Calculated properties

Calculations on cleavage on the (111) plane of InP in F-43m (with a stepped cut in a cell of 8.35 × 8.35 Å at 60°) with DFT (r2SCAN) (remark: not checked against measurements; may depend on the slab's thickness) yield a relaxed cleavage energy (sum over both faces, most stable structure found in r2SCAN) of 1.788 J/m^2.
With r²SCAN molecular dynamics, we obtain for one impact of a neutral 50 eV Ar atom on restructured amorphous Si₃N₄ with fluorine and NH (incident along the normal, on a line that passes 0.33 Å from H 1.0 Å below the top and 0.78 Å from N 1.8 Å below the top, slab at 0 K, at the moment of the greatest force on the projectile) (remark: the slab is thin for this impact; one trajectory, not a mean; a learned potential made the glass) a projectile position along the inward surface normal, with the highest host atom as zero of 0.43 Å.
With DFT (r2SCAN), we obtain for a Zn atom (neighbours O at 1.89, 1.94, 1.97 and 2.09 Å; nearest metal Zn at 2.90 Å; 3.49 Å from the defect) at an O vacancy (charge +2; the missing O was bonded to 1 Ga and 3 Zn; nearest metals Ga at 2.1 Å, Zn at 2.7 Å, Zn at 2.8 Å, Zn at 2.9 Å and Ga at 3.2 Å) in non-crystalline Ga-Zn oxide of metal composition Ga:Zn = 1:1 (remark: not checked against measurements; a learned potential made the glass; includes a lasting rearrangement of the glass; without the cell's charged background, about 0.2 eV higher per unit of positive charge; with the core hole its sign may differ) an initial-state Zn 1s core-level shift (CLS) from the mean Zn binding energy in the defect-free film of -0.17 eV and a Zn 1s binding energy shift in the initial-state approximation, relative to the same atom without the defect of 0.45 eV.
With RPBE, we obtain for diffusion of the pair of substitutional Ru and a vacancy on Al sites along the Σ3 (112)[1-10] symmetric tilt grain boundary in L12 Al3Sc (remark: not checked against measurements) a migration barrier along [11̄0] of 1.35 eV, a migration barrier along [111̄] of 1.57 eV, a lowest activation energy for migration along the boundary minus that in the bulk of -0.48 eV and a migration barrier in the easiest direction minus the bulk's, plus the segregation energy of -0.81 eV.
With rev-vdW-DF2, we obtain for the reaction Ti(N(CH3)2)2Cl2* → Ti(N(CH3)2)Cl2* + N(CH3)2* on Al-terminated Al3Ti(110) precovered with 17.9 Ti per nm² (1.4 nm² cell) (remark: the surface itself rearranges; the program warned about an electronic state) a stretched Ti-N bond length in the TS geometry (bond breaking) of 2.78 Å, an absolute value of the transition-state imaginary frequency, frozen slab of 48 1/cm and a ZPE correction to Ea,fwd of -0.02 eV.
With ωB97M-V/SMD//B3LYP-D4 with no outer waters, we obtain for [Mn(H₂PO₄)(H₂O)₅]²⁺(aq) (octahedral, quintet, ligand bound by 1 phosphoryl O, protonated at phosphoryl O ×2; ligand, in any protonation state: phosphate) a Mn–O (ligand phosphoryl) Wiberg bond order of 0.57, a WBI_min(Mn–OH2) of 0.18 and a largest Wiberg index between manganese and any aqua ligand of 0.34.
With r²SCAN+rVV10, we obtain for initially bare NiSi(010), in the setting Pnma, whose b is the shortest axis, after adsorbing 14.2 S per nm² (1.13 nm² cell) (remark: a rebuilt layer, which a real surface needn't reach; from a provisional projection; the starting surface has a lower form) a S-Si ICOHP (avg.), added S attached to 2 Si of -6.28 eV and a mean S-Si bond order (ICOBI) for added S bonded to 2 Si of 0.88.
Calculations on an unsupported (111) nanosheet comprising 2 cationic layers of orthorhombic Pca21-HfO₂ (polar axis c, with 4 × (O replaced by 2 F) on each face per 45 Å² cell) with one-shot HSE06 on r²SCAN+rVV10 orbitals and geometries (remark: not checked against measurements; it may have no barrier to the lower form; only metastable; the k-mesh can miss a band edge) yield an IE (positive polar face) of 10.32 eV, an E_vac − E_VBM at the negative polar surface of 10.73 eV, an electron affinity (EA) on the face with positive polarisation charge of 4.03 eV, an electron affinity of the negative polar surface of 4.44 eV and a calculated bandgap (counting any surface states) of 6.29 eV.
With rev-vdW-DF2, we obtain for an ordered monolayer of the phosphonic acid C11H26NO3P (R-PO(OH)2 → RPO3H* + H*, R = 11-aminoundecyl, H* on a surface anion) on bare TiO₂(110) in the rutile structure (3.49 molecules per nm², 2 per cell) (remark: not checked against measurements; sensitive to the slab's thickness; protons moved, so the layer isn't quite the equation's product) an average reaction energy per adsorbate (uncoated surface and gas as reference, negative = favourable) of -3.30 eV and a grafting energy per unit area from the vapour onto the ungrafted surface (negative = favourable) of -11.5 eV/nm².
Calculations on an O atom (bonded to 1 H at 0.97 Å, 1 Ga at 1.88 Å, 1 Zn at 1.96 Å and 1 In at 2.30 Å; bonded to the added H; 4.2 Å into the amorphous InGaZn4O7 from the interface) at C on O's site with added H (charge +7; 2.8 Å into the amorphous InGaZn4O7 from the interface) in a stack of amorphous Al2O3 on amorphous InGaZn4O7 with PBEsol ΔSCF on HSE06 geometries (remark: atoms' shifts narrowly missed their lab check; one small model of the interface; includes a wider rearrangement of the stack; an unsure alignment; atoms move off their sites) yield an EB(O 1s, with defect) − EB(O 1s, same atom without defect) of 2.92 eV, an O 1s ΔBE, initial-state part (with defect minus without, same atom) of 2.32 eV and a final-state (screening) contribution to the O 1s binding energy shift relative to the same atom in the defect-free structure of 0.60 eV.
Calculations on vanadium substituting for Hf in HfSiO₄ in #141 (net spin 2 μB at charge -1 and 3 μB at charge -2) with DD-r²SCAN + one-dimensional multiphonon theory with HSE06 coupling (remark: from an extrapolated curve; the repulsion is overstated; such values missed their lab check badly, and real capture can be far faster) yield a σn(T = 300 K) for direct multiphonon capture of an electron at a defect of charge -1 of 2.8e-24 cm².
Calculations on a free-standing 1.19 nm thick (101) film of MoSi2 in I4/mmm (12 atomic layers, both faces Si-terminated and cut 0.99 Å above the next Mo layer, with 7.4 H atoms/nm² adsorbed in an ordered layer on the top face) with DFT (r2SCAN) yield a H height above the topmost atom of the film of 0.84 Å and a closest contact distance from adsorbed hydrogen to any silicon atom of 1.61 Å.
Calculations on the removal of one surface atom as Ru(g) on initially bare Ru(0001), after adsorbing 5.3 I per nm² (0.76 nm² cell) with rev-vdW-DF2//r²SCAN+rVV10 (remark: not checked against measurements; an upper bound) yield an energy required for removal at the least strongly held site found, any ligands being taken from the surface of 8.68 eV.
Calculations on a C atom (bonded to H and 2 C, and to Ga of the surface) of intact adsorbed hexafluoroacetylacetone (enol) on bare GaN (101̄0) substrate (coverage 1.01 per nm²) with r²SCAN on r²SCAN+rVV10 geometries (remark: at best metastable, as a reacted form is lower) yield a Bader effective charge of carbon in the ground state of -0.22 e, a Bader charge on C in the core-hole state, including the charge of the hole of -1.22 e and an adsorbate Bader electron gain in the core-hole state (overstates charge transfer) of 0.37.
Calculations on the band of the antisymmetric C-H stretch of CH3 bonded to C (8 modes per cell) at the reacting site after the step O-SiMe3* + [AlMe2(OiPr)]2 → O-Al2Me3(OiPr)2* + SiMe4 (earlier: SiMe3(NMe2) binds at O-H and loses NMe2 as HNMe2) on alpha-cristobalite SiO₂ (101) surface carrying 4.9 × 10¹⁴ single silanols/cm² (1.6 nm² cell) with rev-vdW-DF2 (remark: the product may have lower forms) yield a mean bond length ⟨r⟩ of the stretching bonds of 1.102 Å.
With r²SCAN+rVV10, we obtain for an isolated ZnO(0001) slab of 6 cation planes built from the P6_3mc wurtzite phase (2×2 cell, with 1 × (Cl⁻ added on the positive face and H⁺ added on the negative face) per 36 Å² cell) (remark: not checked against measurements; includes the effect of the field from its faces' net charge) a surface excess stress per side of the slab, parallel to the 6.46 Å cell axis (negative if compressive) of -3.85 N/m, an excess stress per surface transverse to the 6.46 Å cell edge (positive values tensile) of -4.12 N/m and a magnitude of the excess shear stress per face along the 6.46 Å cell edge of 0.00 N/m.
Calculations on one H atom on free-standing monolayer h-BN with a Stone–Wales defect (the relaxed defect's two sides differ, and one is called the upper, where it lands from below) with HSE06-D3(BJ) on r²SCAN+rVV10 geometries (remark: the atom heals the defect) yield a total magnetic moment μ_tot (spin contribution) of 1 μB and a calculated band gap at Γ for a periodic sheet of 72 atoms of 2.06 eV.
With DFT (r2SCAN), we obtain for an O atom (bonded to 3 In; to 3 In and 1 Zn without the defect; 2.77 Å from the defect) at an O vacancy holding one H (charge +1; as H on metal; the missing O was bonded to 3 In; nearest metals In at 2.0 Å, In at 2.3 Å, In at 2.4 Å, In at 3.1 Å and In at 3.2 Å) in non-crystalline In-Zn oxide of metal composition In:Zn = 2:1 (remark: not checked against measurements; a learned potential made the glass; the structure isn't a minimum in HSE06; without the cell's charged background, about 0.2 eV higher per unit of positive charge; with the core hole its sign may differ) an initial-state O 1s core-level shift (CLS) from the mean O binding energy in the defect-free film of -0.21 eV and an O 1s binding energy shift in the initial-state approximation, relative to the same atom without the defect of 0.08 eV.
Calculations on a Cl atom (bonded to La of the surface; accepting 3 H bonds from O) of reacted Cl2 (split into 2 × Cl (on La)) on hydroxyl-terminated hexagonal La₂O₃(0001) with a surface OH density of 10.0 nm⁻² (coverage 0.83 per nm²) with PBEsol ΔSCF on r²SCAN+rVV10 geometries (remark: not checked against measurements; one of several forms of this termination; the surface is metastable, as it has a lower form; other products may be lower; a little less sure, as it converged slowly) yield a Cl 2p3/2 binding energy shift relative to Cl bonded to Cl in gas-phase Cl₂ of -6.73 eV.
With DFT (r2SCAN), we obtain for the Ga_{Si}–Oᵢ center in zinc-blende SiGe (an ordered alloy, charge -1, Cs symmetry, local vibrational mode: the highest of 3, mainly a stretch of Si-O) an isotopic shift in harmonic frequency when the defect's ¹⁶O is replaced by ¹⁸O of -43.3 1/cm and a ²⁸Si→³⁰Si isotope shift of the harmonic frequency for one Si atom 1.61 Å from the defect's O of -7.6 1/cm.
With rev-vdW-DF2, we obtain for O diffusion into the Sc-terminated ScSi(010) surface (axes c < a < b, the most weakly bound atom of an adsorbed layer of 5.2 O atoms/nm² (3 per cell), with the others left on the surface, from its most stable site on the surface to that up to 2.15 Å deep) (remark: not checked against measurements) a ZPE-uncorrected overall barrier of 0.92 eV, a zero-point energy (ZPE) contribution to the activation barrier of -0.02 eV and an attempt frequency at 300 °C of 6e+12 s⁻¹.
Calculations on AlAs (F-43m) with Si on 6.25% of the As sites (1.4×10²¹ cm⁻³) (periodic array of neutral dopants, at the undoped r2SCAN lattice) with DFT (r2SCAN) (remark: not checked against measurements) yield a SOC correction to EV − EF in a rigid-band model of the pristine host at equal hole density of 0.087 eV.
Calculations on the C_{Ge}–V_{Ge} center in diamond-cubic Ge in #227 (at the measured lattice, charge -2, spin 1, about Cs symmetry, nucleus: Ge with 4 Ge at 2.46 to 2.52 Å, 4.87 Å from the atom with the most spin, mean of 2 alike) with hybrid DFT (HSE06) (remark: the isotropic part lacks core polarization) yield a germanium-73 hyperfine tensor eigenvalue closest to zero of -11.7 MHz, a principal HFCC A(⁷³Ge), intermediate in magnitude of -12.3 MHz and a largest-magnitude principal value of the ⁷³Ge hyperfine tensor of -17.3 MHz.
Calculations on a surface O atom (bonded to Ga, and to Hf of the adsorbate; 0.8 Å above the adsorbate-free surface's top heavy atom) beside the adsorbed product of the step Hf(NMe2)4 → Hf(NMe2)3* + NMe2* on bare (010)-oriented β-Ga₂O₃ surface (coverage 0.73 per nm²) with HSE06 ΔSCF on r²SCAN+rVV10 geometries (remark: its lab check passed, but had no case like this; the surface is metastable, as it has a lower form; the product may have lower forms) yield an EB(O 1s) (adsorbate-free surface E_vac = 0, calibrated to one experimental line) of 536.52 eV and a ΔEB(O 1s) relative to the substrate line of 0.23 eV.
Calculations on a Si atom (bonded to 3 C and Cl) of intact adsorbed SiMe3Cl on bare Ta(110) (coverage 0.81 per nm²) with r²SCAN ΔSCF on r²SCAN+rVV10 geometries (remark: its lab check passed, but had no case like this; at best metastable, as a reacted form is lower; a charge-transfer final state, so the main line may lie higher) yield a Si 2p3/2 core-level binding energy relative to EF (calibrated against one experimental peak) of 101.28 eV.
With DFT (LDA), we obtain for perovskite SrHfO3 with 1 Na for Sr and 1 F for O in 8 formula units (lowest arrangement found, stress-free, space group Pm, pseudocubic axes a ≤ b ≤ c, single domain at 0 K and fixed strain) (remark: not checked against measurements) a relative permittivity εr in the a direction from the D–E chord between ±1 MV/cm of 28.0, an induced polarization P_ind (1 MV/cm, E ∥ a, stiffer sense) of 2.39 μC/cm2, a Wst (1 MV/cm, E ∥ a, stiffer sense) of 1.19 J/cm³, a dielectric polarisation induced along a by a 1 MV cm⁻¹ field in the higher-permittivity sense of 2.39 μC/cm2 and a Wst (1 MV/cm, E ∥ a, softer sense) of 1.21 J/cm³.
Calculations on vacancy-mediated Zr diffusion on the Ta sublattice in B1 TaC (path: the lowest for long-range travel) with DFT-PBEsol (remark: a rival form or path lies close; not checked against measurements) yield a migration volume (positive if pressure raises the barrier) of 7.3 Å^3, a strain derivative of the migration barrier for biaxial strain in the (001) plane (tensile positive), minimum over orientations of -484 meV/%, a strain derivative of the migration barrier for biaxial strain in the (001) plane (tensile positive), maximum over orientations of -150 meV/%, a lower limit over orientations of the slope of hopping barrier versus tensile strain, uniaxial loading along [100] of -208 meV/% and an upper limit over orientations of the slope of hopping barrier versus tensile strain, uniaxial loading along [100] of 79 meV/%.
Calculations on the Ga_{Zr}–Ti_{Zr} center in monoclinic ZrO₂ in #14 (charge -1, atom: Ga with 6 O at 1.93 to 2.47 Å, part of the defect) with HSE06 ΔSCF on r²SCAN geometries (remark: such values missed their lab check, which had only other elements) yield a Ga 2p binding energy minus that of gallium substituting for zirconium in charge state -1 of 0.02 eV.
Calculations on a Ga atom (bonded to 5 O; to 4 O without the defect; 3.92 Å from the defect) at interstitial H (charge -1; as H on metal; nearest metals Zn at 1.6 Å, In at 1.9 Å, Zn at 2.5 Å, Ga at 3.5 Å and Ga at 3.5 Å) in InGaZnO₄ with an amorphous structure with DFT (r2SCAN) (remark: such values missed their lab check; a learned potential made the glass; usually not the lowest form at this charge) yield a C_Q (e²qQ/h) of ⁷¹Ga of -23.6 MHz and an electric-field-gradient (EFG) asymmetry η of 0.25.
Calculations on the reaction TiCpCl3* → TiCl3* + (Cp)* on Si-terminated C54-TiSi2(111) precovered with 7.3 CH3 per nm² (1.36 nm² cell) with harmonic transition-state theory on optB88-vdW//rev-vdW-DF2 (remark: the same calculation in rev-vdW-DF2 missed its lab check on clean surfaces' barriers; the surface itself rearranges; the layer rearranges into a lower form than its reference; counts from the reactant's rearranged layer; the top may be too high, as its layer is in a higher form than the reactant's; may include a further rebuilding of the surface; only an estimate, as no saddle converged; may be too fast, as any rise to the separated fragments isn't counted) yield a base-10 logarithm of the forward reaction rate constant in s⁻¹ at 200 °C of -17.9, a base-10 logarithm of the forward reaction rate constant in s⁻¹ at 300 °C of -12.1 and a base-10 logarithm of the forward reaction rate constant in s⁻¹ at 400 °C of -8.1.
With r²SCAN on HSE06 geometries, we obtain for the Ca_{Al}–Hf_{Al} center in α-Al₂O₃ (charge +2, spin 1, about C1 symmetry, nucleus: Hf with 6 O at 2.00 to 2.08 Å, part of the defect, 5.36 Å from the atom with the most spin) (remark: the isotropic part lacks core polarization) an isotropic hyperfine coupling constant of ¹⁷⁷Hf of -0.37 MHz and a dipolar ¹⁷⁷Hf hyperfine coupling constant T (A∥ = a_iso + 2T) of 0.02 MHz.
With a mean-field microkinetic model on optB88-vdW//rev-vdW-DF2 (worse than guessing on published processes), we obtain for Mo₅Si₃ by thermal atomic layer deposition, MoH2Cp2, SiH₃N(CH₃)₂ (AB sequence), on Si-terminated Mo₅Si₃(110) (doses: 10 Pa for 2 s then 100 Pa for 10 s, with 5 s purges) (remark: this model missed its lab check; the model has no sink for the precursor's carbon, so any that stays limits growth; no growth of Mo5Si3, with solid SiC favoured; that may be false, as this functional puts deposition too far uphill) a net Mo loading per cycle at T = 200 °C of 0.00 atoms/nm², a net Si loading per cycle at T = 200 °C of 0.00 atoms/nm², a net Mo loading per cycle at T = 300 °C of 0.00 atoms/nm², a net Si loading per cycle at T = 300 °C of 0.00 atoms/nm², a net Mo loading per cycle at T = 400 °C of 0.00 atoms/nm² and a net Si loading per cycle at T = 400 °C of 0.00 atoms/nm².